Calculated properties

BaSrFeBiO6 (F-43m, no. 216) (pressurized to 2 GPa) was studied in HSE06 (remark: not the ground state), where its maximum site-projected spin moment equals 3.123 μ_B.
Within MS2, Mn2SiO4 (Fd-3m, no. 227) (remark: not the ground state) is found to have a maximum site-projected spin moment of 4.517 μ_B. Measurements on Mn2SiO4 (tephroite, Pnma) find an ordered moment of 2.56 μB (single crystal, for Mn, 20 K, M1 site, antiferromagnetic component, in applied magnetic field, polarized neutron diffraction).
Mn9Pd2Pb intermetallic (Imm2, no. 44) was studied in PBE, where its maximum site-projected spin moment equals 3.430 μ_B.
KTiHf2O6 (Amm2) was studied in SCAN, where its maximum site-projected spin moment equals 0.904 μ_B.
Within PBE+U, MnVOF5 (P31) is found to have a maximum site-projected spin moment of 4.630 μ_B.
hafnium vanadium sulfide (Hf3VS8) (P-3m1, no. 164) (biaxial ε_∥ = -2%, (0001) plane) was studied in LDA, where its maximum site-projected spin moment equals 1.042 μ_B.
Within PBE, VS (Cmcm) (on the lattice of VSe) is found to have a maximum site-projected spin moment of 2.230 μ_B.
Within PBE+D2, V3S4Se2 (P-3m1, no. 164) is found to have a maximum site-projected spin moment of 0.054 μ_B.
Within PBEsol, cobalt zinc oxide (CoZnO2) (Cm, no. 8) is found to have a maximum site-projected spin moment of 2.280 μ_B.
potassium iridium fluoride (K2IrF6) (P-3m1, no. 164) was studied in r2SCAN+D3(BJ)-ATM, where its maximum site-projected spin moment equals 0.524 μ_B.
HMnO2 (Pmn21) was studied in PBEsol+U (remark: not the ground state), where its maximum site-projected spin moment equals 3.395 μ_B.
Within PBE, zinc manganese telluride (ZnMnTe2) (R3m, no. 160) (remark: not the ground state) is found to have a maximum site-projected spin moment of 4.283 μ_B.
Within PBE+U, gadolinium ruthenium carbide (Gd3Ru8C6) (Fmmm, no. 69) is found to have a maximum site-projected spin moment of 6.940 μ_B.
Within r2SCAN, silver iron vanadium oxide (AgFe4V3O12) (C2/m, no. 12) is found to have a maximum site-projected spin moment of 4.030 μ_B.
Within r2SCAN, potassium cadmium manganese fluoride (K4CdMn3F12) (Cmmm, no. 65) is found to have a maximum site-projected spin moment of 4.620 μ_B.
chromium aluminum fluoride (CrAlF5) (Immm, no. 71) was studied in PBEsol, where its maximum site-projected spin moment equals 3.035 μ_B.
Within r2SCAN, thallium manganese iron fluoride (TlMnFeF6) (C2/c, no. 15) is found to have a maximum site-projected spin moment of 4.570 μ_B.
Within PBE, niobium chromium germanide (Nb4CrGe3) (I4/mcm, no. 140) is found to have a maximum site-projected spin moment of 2.010 μ_B.
lithium europium antimonide (LiEuSb) (Pnma, no. 62) was studied in PBE+U, where its maximum site-projected spin moment equals 6.740 μ_B.
monoclinic Gd2O3 (C2/m) (-3.6% biaxial strain in the (001) plane) was studied in PBEsol, where its maximum site-projected spin moment equals 6.779 μ_B, its total energy per atom referenced to zero strain equals 34.72 meV per atom and its direction-averaged in-plane stress σ_ip (positive for tension) equals -11.05 GPa.
iron manganese oxide (Fe2Mn3O8) (Cmce, no. 64) was studied in r2SCAN, where its maximum site-projected spin moment equals 3.900 μ_B.
Within PBE+U, rubidium chromium tantalum oxide (RbCr3TaO9) (Pmn2_1, no. 31) is found to have a maximum site-projected spin moment of 2.430 μ_B.
Ni2SbO5 (I4_1/amd, no. 141) was studied in r2SCAN, where its maximum site-projected spin moment equals 1.430 μ_B.
cobalt indium oxide (CoIn2O4) (Fd-3m, no. 227) was studied in PBE+U, where its maximum site-projected spin moment equals 2.720 μ_B.